First-principles data

hexagonal KLiBeF4 (space group P63, hexagonal) by DFT-HSE06 => computed least direct gap 9.37 eV
trigonal RaMg2FeH8 (space group P-3m1, trigonal) by DFT-HSE06 => computed least direct gap 3.56 eV
monoclinic Tl2Sn2S5 (space group C2/c, monoclinic) by DFT-PBE => computed least direct gap 1.18 eV; vs observed: band gap 1.17 eV
Y2CuGaTe4 (space group R3m) by DFT-HSE06 => computed least direct gap 1.26 eV
CaAlTaO5 (space group C2/c) by r2SCANh => computed least direct gap 5.47 eV, computed band gap with spin-orbit coupling 5.34 eV, density 5.44 g/cm³, energy above competing phases 5 meV/atom
Rb2CoFeO4 (space group Pc) by r2SCAN+U => computed least direct gap 1.52 eV
LiAlSi2O6 (space group C2/c) by DFT-r2SCAN => computed least direct gap 6.56 eV
orthorhombic CsCuSe (space group Cmcm, orthorhombic) by DFT-HSE06 => computed least direct gap 2.91 eV